DFT results

crystal  symmetry  system  functional  remark  result
amorphous In-Ga-Zn oxide (In:Ga:Zn = 1:1:2)  -  Zn atom (bonded to 3 O; to 4 O without the defect; 1.74 Å from the defect) at an O vacancy (charge 0; the missing O was bonded to 1 Ga and 3 Zn; nearest metals Ga at 1.4 Å, Zn at 1.7 Å, Zn at 2.0 Å, Zn at 2.2 Å and In at 2.9 Å)  DFT (r2SCAN)  such values missed their lab check; a learned potential made the glass  nuclear quadrupole coupling constant C_Q of ⁶⁷Zn 7.0 MHz; quadrupole asymmetry parameter η 0.40
gas-phase dissociative electron attachment e⁻ + CH2Ph → C7H6 (SMILES [CH]c1ccccc1) + H⁻  -  parent molecule: benzyl radical  ωB97M-V//ωB97X-D3(BJ)  not checked against measurements; a ground state's spin is unsure  thermochemical onset at 0 K 3.95 eV
bare Cu(111)  -  reaction Hf(NMe2)4 → C8H23HfN4* + H* (by C-H scission; Hf(NMe2)4 = tetrakis(dimethylamido)hafnium) at a full inhibitor layer of pyrrole (bound by pyrrole → C4H4N* + ½ H2; 4.0 per nm²), less one molecule per cell,, 1.48 nm² cell, gas at 10 Pa  transition-state theory on r2SCAN+rVV10  not checked against measurements; with estimated vibrations  Arrhenius activation energy E_a with the adsorbed state as initial state, T = 250 °C 0.94 eV; log10 of the attempt frequency for reaction from the adsorbed state in s⁻¹ at 250 °C 13.1; decadic logarithm of the rate coefficient in s⁻¹ for reaction out of the adsorbed state at 250 °C 4.1; lg(k_rev/s⁻¹), T = 250 °C 10.0; decadic logarithm of the reaction probability per incident molecule at 250 °C -6.5
gas-phase reaction NbI3 → NbI2 + I  -  -  ωB97M-V//PBE0-D3(BJ)  not checked against measurements  bond strength as the dissociation enthalpy at T = 298 K 269.2 kJ/mol; ΔG_rxn at 298 K and 1 bar 233 kJ/mol; ΔG_rxn at 500 K and 1 bar 207 kJ/mol; ΔG_rxn at 700 K and 1 bar 181 kJ/mol
surface reaction CH3CHC(O)CHCHCCH* + O* ⟶ CH2CHC(O)CHCHCCH* + OH* on the Mo(110) slab  -  -  harmonic transition-state theory on r2SCAN+rVV10//rev-vdW-DF2  the same calculation in rev-vdW-DF2 missed its lab check on barriers  log10 of the site-normalized forward rate constant in s⁻¹ at unit coverages, 200 °C -1.9; log10 of the site-normalized forward rate constant in s⁻¹ at unit coverages, 300 °C 0.6; log10 of the site-normalized forward rate constant in s⁻¹ at unit coverages, 400 °C 2.4; log10 k_b (s⁻¹ per site, unit coverages) at 300 °C 5.0
monoclinic InGaZnO4  P2/m, monoclinic  vanadium replacing gallium, cation-ordered phase, lowest-total-energy configuration at each defect charge  DD-r2SCAN  the supercell may bias an open shell's anisotropy; not checked against measurements  lowest principal elastic dipole moment at charge 0 (positive sign: defect expands the lattice) 1.8 eV; intermediate principal elastic dipole component, charge 0 (sign convention: positive = expansive) 2.5 eV; maximum eigenvalue of the elastic dipole tensor P_ij for q = 0 (positive = expansive) 3.0 eV
AlFI adsorbed on Al/Co-terminated CoAl(110)  -  -  rev-vdW-DF2  a bond is so stretched that an adsorbate may be little more than its pieces; some starts fell apart, so it may be short-lived  nearest surface Co distance from adsorbate Al 2.23 Å; nearest-neighbour distance from adsorbate Al to surface Al 2.81 Å; nearest surface Co distance from adsorbate I 2.57 Å; nearest surface Al distance from adsorbate I 3.04 Å; d(Al–F) in the adsorbate 1.66 Å
amorphous ternary oxide containing gallium and zinc in a mole ratio of 2 to 1  -  Ga atom (bonded to 5 O; 3.54 Å from the defect) at an O vacancy (charge +2; the missing O was bonded to 1 Ga and 2 Zn; nearest metals Ga at 1.9 Å, Zn at 2.9 Å, Ga at 2.9 Å, Zn at 3.0 Å and Zn at 3.1 Å)  DFT (r2SCAN)  not checked against measurements; a learned potential made the glass; without the cell's charged background, about 0.2 eV higher per unit of positive charge; with the core hole its sign may differ  Ga 1s binding energy shift in the initial-state approximation, relative to the Ga mean in the pristine film -0.39 eV; initial-state ΔBE(Ga 1s) vs. the same atom without the defect 0.04 eV
amorphous Si36N22C28H54 (SiCN:H, [H] = 39 at.%)  -  reaction Si-CH3 + H2O → Si-OH + CH4 of one molecule with one Si-CH3 bond, for one 1.87 Å Si–C bond selected for low transition-state energy, attacked Si coordinated by 2 N and 2 C, leaving C by 3 H and 1 Si, at 109°, 110° and 114° to the breaking bond  rev-vdW-DF2 on r2SCAN+rVV10 geometries  not checked against measurements; the glass is a bond-switching model  encounter complex energy relative to the infinitely separated molecule and glass -0.52 eV
electron-impact ionization of CF3SO3H(g) with fragmentation (ion: CF3SO2⁺ as weakly associated fragments, neutral: OH, outgoing electrons: 2)  -  parent molecule: trifluoromethanesulfonic acid  ωB97M-V//ωB97X-D3(BJ)  not checked against measurements  thermochemical onset at 0 K 13.10 eV
CoSi2(111) terminating in a Si-Co-Si sandwich layer, without adsorbates  -  HfCl4 adsorbed, 1.10 nm² surface unit cell, gas-phase pressure of 10 Pa  transition-state theory on rev-vdW-DF2//r2SCAN+rVV10  not checked against measurements  log10 θ_mol,eq (fractional, non-reactive) at 250 °C -6.4
Gd-substituted polar orthorhombic Hf0.5Zr0.5O2 with Gd on 6.25% of cation sites and 1.56% of the O sites vacant to compensate it  -  (111) film with ε_xx = ε_yy = +2% in the film plane, one Hf15Zr15Gd2O63 SQS supercell, homogeneous reversal via space group Pbcm, O atoms traversing the cation planes  r2SCAN+rVV10  this method missed its lab check; real films switch at far lower fields  intrinsic coercive field from the maximum slope of the switching path, forward 18.6 MV/cm; intrinsic E_c from the steepest slope of the path (backward) 17.0 MV/cm
reaction NH3* → NH2* + H* on Ru(0001) precovered with 1.3 dmpd per nm²  -  1.59 nm² cell, dmpd: 2,4-dimethylpentadienyl  RPBE//rev-vdW-DF2  -  activation barrier relative to the adsorbed reactant 1.17 eV; E_TS − E(separately adsorbed products) 1.35 eV
two H sitting in one O vacancy of amorphous In-Ga-Zn oxide having In:Ga:Zn = 3:1:2  -  -  HISS  a learned potential made the glass; not checked against measurements; in r2SCAN it would probably ionise first at some sites; a larger cell would probably lower r2SCAN's barrier at some sites  between-site standard deviation of the minimum single-jump migration energy E_m for going from two H on metal atoms to one on metal and one in an OH group at charge 0 0.26 eV
amorphous SiO2 with 4.1 OH per nm²  -  band of the Mo-Cl stretch of Cl bonded to Mo (mixed with the skeletal bend at Mo bonded to three Cl and two O; one mode per cell) at the reacting site after the step O-H* + O-MoCl4* → (O)2MoCl3* + HCl (earlier: MoCl5 binds at O-H and loses Cl as HCl), 1.5 nm² cell  r2SCAN+rVV10  not checked against measurements; one small patch, and a learned potential made the glass; the product may have lower forms; less sure, as it couples to atoms that were held  infrared intensity per cell for polarization perpendicular to the surface 46 km/mol
B1-phase Al0.75Sc0.25N with Ti occupying 18.8% of the cation sites and 6.25% of the cation sites vacant for charge compensation  -  fully relaxed Al24Sc12Ti9N48 supercell, one special quasi-random structure  r2SCAN+rVV10  not checked against measurements  lattice parameter a 4.214 Å